- rhombohedral ZnB2GeO6 (R-3): SevenNet-0 (machine-learned potential) formation energy from the elements -2.00 eV atom⁻¹
- Ti$_{3}$Rh$_{2}$Pd (No. 123): SevenNet-0 (machine-learned potential) V/N 15.4 Å³/atom
- KGaSe$_{2}$ (No. 140): GGA-PBEsol static ε$_{r}$ 9.5
- SnTi3S8 (C2/m): rVV10 calculated band gap 0.00 eV
- PtSeTe (P-3m1), -2.25% uniaxial strain along [1-100]: r2SCAN+D3(BJ) a-axis lattice constant 3.844 angstrom, cell parameter along the c axis 10.37 angstrom, density 9.909 g/cm^3, nearest-neighbor distance averaged over all atoms 2.594 angstrom, minimum first-shell distance around Te 2.652 angstrom, maximum distance from Te to its first-shell neighbors 2.665 angstrom
- Fr3TeSe (P-6): PET-MAD-S 1.6 (machine-learned potential) (remark: doubtful) single-crystal elastic constant C44 9.46 GPa, Poisson's ratio (Hill) 0.342, longitudinal wave velocity of the polycrystalline aggregate 1.941 km/s, polycrystalline transverse sound velocity 0.951 km/s, θ$_{D}$ from elastic constants 88.22 K
- GeSiS4 (I-4): r²SCAN calculated min. direct gap 3.021 eV
- Ru$_{3}$Pd$_{3}$Ge$_{2}$Si (No. 38): MACE-MPA-0 (machine-learned potential) (remark: doubtful: it relaxed to a cell whose proportions differ from the given one's by over 8%) polycrystalline shear modulus in the Voigt-Reuss-Hill approximation 46.47 GPa, Hill-averaged Young's modulus 127.7 GPa, Poisson's ratio (Hill) 0.374, longitudinal wave velocity of the polycrystalline aggregate 4.772 km/s, polycrystalline transverse sound velocity 2.140 km/s, θ$_{D}$ from elastic constants 294.9 K